First-principles data

Formula	Case	Method	Remark	Defect charge state q at the Fermi level of the electrode [e]
oxygen vacancy in TaN(001)/amorphous Al2O3/TaN(001) capacitor stack with 4.8 nm⁻² of additional oxygen	in a-Al2O3, 9.5 Å from the outermost atomic plane of the electrode at interface 1, coordinated by 2 Al, 8.0×10¹³ cm⁻²	LAK	one site in one model	0.00